First-principles data

Compound, Space group, Functional, Plasma frequency [eV], Rms Fermi velocity [×10⁵ m/s], Resistivity times mean free path [×10⁻¹⁶ Ω m²], Lowest plasma frequency [eV], Highest plasma frequency [eV], Resistivity times mean free path along best axis [×10⁻¹⁶ Ω m²]
Ti3Cu2Ga, "P4/mmm, #123", DFT-r2SCAN, 4.25, 4.15, 11.8, 2.48, 4.89, 8.68
Fr2NaMnAs2, Ibam, r²SCAN+rVV10, 1.34, 3.23, 94.3, 0.61, 1.96, 46.8
ScZn3, P63/mmc, DFT-r2SCAN, 4.75, 5.79, 13.4, 4.56, 5.12, 11.5
CaMg9Pd3, "C2/m, #12", DFT-r2SCAN, 4.87, 6.76, 15.2, 4.16, 5.52, 12.6